{"compound": "C5H4LiNO3S", "space_group": "P-1", "method": "r²SCAN+rVV10", "E(VB) − E(VB−1) [eV]": 0.01}
{"compound": "TbTmO2(OH)2", "space_group": "Pm", "method": "r2SCAN", "E(VB) − E(VB−1) [eV]": 0.38}
{"compound": "Na4SnO4", "space_group": "P-1", "method": "r2SCAN", "E(VB) − E(VB−1) [eV]": 0.00}
{"compound": "Sm(OH)2F", "space_group": "P21/m", "method": "r2SCAN", "E(VB) − E(VB−1) [eV]": 0.13}
{"compound": "Li4NiTiO6", "space_group": "C2", "method": "r²SCAN+U", "E(VB) − E(VB−1) [eV]": 0.02}
{"compound": "C4H6AgN3", "space_group": "I-42d", "method": "r²SCAN+rVV10", "E(VB) − E(VB−1) [eV]": 0.00}
{"compound": "Sm3CBr5", "space_group": "P-1", "method": "r²SCAN+rVV10", "E(VB) − E(VB−1) [eV]": 1.40}
{"compound": "NH4La(C2O4)2", "space_group": "P21/c", "method": "r²SCAN+rVV10", "E(VB) − E(VB−1) [eV]": 0.00}